First-principles data

Within r2SCAN+rVV10, C [P63/mmc] (graphitic structure, in shear on (0001) along [1-100], other stresses relaxed) (remark: not checked against measurements; so low a stress is rough, and there may be a later peak; the crystal gives way abruptly) is found to have an engineering shear strain at the peak stress of 6.6 %. Within RPBE, silicon carbide [P6<sub>3</sub>mc] (4H phase, sheared along [11-2-3] on (11-22), remaining stresses zero) (remark: not checked against measurements) is found to have an engineering shear strain at the peak stress of 31.5 %. tungsten disilicide [I4/mmm] (C11b crystal, shear plane (010), shear direction [100], cell otherwise free to relax) was studied in DFT (PBEsol) (remark: not checked against measurements; in r2SCAN an instability sets in before the peak), where its engineering shear strain at the peak stress equals 28 %. rhodium [Fm-3m] (fully relaxed (111)[-1-12] shear deformation) was studied in DFT (PBEsol) (remark: not checked against measurements), where its engineering shear strain at the peak stress equals 21 %. Within DFT (PBEsol), alumina [R-3c] (corundum structure, (0001)[2-1-10] shear, all other stress components relaxed) (remark: not checked against measurements) is found to have an engineering shear strain at the peak stress of 18.6 %.